Computed values

[r2SCAN meta-GGA] In2O3 with an amorphous structure, O atom (bonded to 4 In; 3.12 Å from the defect) at an O vacancy (charge 0; the missing O was bonded to 4 In; nearest metals In at 2.0 Å, In at 2.1 Å, In at 2.3 Å, In at 2.8 Å and In at 3.4 Å) (remark: not checked against measurements; a learned potential made the glass; the structure isn't a minimum in HSE06; it may ionize in a larger cell; with the core hole its sign may differ): initial-state oxygen 1s core-electron binding energy minus its mean value in the film without defects = 0.32 eV, initial-state O 1s core-level binding energy shift relative to the same atom in the defect-free structure = 0.23 eV
[r²SCAN+rVV10] non-passivated silicon(111)-(2×2) bearing adatoms and rest atoms, etch step CH3F(g) → CH3 (on 1 Si) + F (on 1 Si) (CH3F breaking its C-F bond), 1.54 nm² surface cell: ZPE(TS) − ZPE(adsorbed state) = -0.03 eV, ZPE correction to the transition-state energy (vs. separated reactants) = 0.00 eV, ZPE correction to the adsorption energy before reaction = 0.02 eV, zero-point correction to ΔEr, infinitely separated reactants to product = 0.00 eV